Simulation summary

According to MACE-MPA-0 (machine-learned potential), Mg$_{3}$O$_{4}$Zn (No. 12) (C2/m ordering, 46% unlike pairs) has a relative energy taking the C2/m atomic ordering with 42% unlike-species pairs as zero of -1.903 meV per atom.